First-principles data

formula; space group; theory; result
LaNi3Mn4O12; P1; r²SCAN; "volumetric mass density 5.63 g cm⁻³; crystal binding energy relative to isolated atoms 5.22 eV/atom"
SrTlIO6; #188; r²SCAN; ΔHf -1.19 eV/atom
Mn2KF6; #225; PBE; "largest local moment 3.77 μB; magnetisation μ0M 0.79 T; absolute DOS spin polarization at EF 100 %; ferromagnetic stabilization energy relative to the lowest competing magnetic order 16 meV per magnetic atom"
VCrLiSe3; #148; r2SCAN+rVV10; ΔHf -1.09 eV/atom
ZrCaTeO6; #33; r²SCAN; total magnetic moment per atom 0.00 μB/atom
Fe2KRbS4; #115; r²SCAN; atomic volume 23.2 Å3/atom
Li2Fe2S2O8F3; #1; r2SCAN+U; theoretical band-gap energy 0.69 eV
Li8Hg3S7; C2/m; HSE06; theoretical band-gap energy 2.72 eV